NaLiMn2S4 (Pmm2)
functional: PBEsol
remark: not the ground state
formation energy per atom: -0.8 eV/atom

Pb2SnSe2Te (Imm2)
functional: PBE
remark: doubtful: it includes the strain energy of another functional's geometry
formation energy per atom: -0.4 eV/atom

MgHfTiO5 (Amm2)
functional: r2SCAN
formation energy per atom: -3.5 eV/atom

Ga2TeSe (P3m1)
functional: PBE+D3
remark: doubtful: it includes the strain energy of another functional's geometry
formation energy per atom: -0.5 eV/atom